Task: estimate the r2SCAN meta-GGA result for interstitial C in IrO2 (space group P42/mnm) (most stable site, C takes a site of O and pushes that atom out, C next to 1 O, host O displaced off the lattice sites).
Answer: minimum C-O distance 1.26 angstrom and distance from C to the nearest ideal O lattice site (vacant) 0.22 angstrom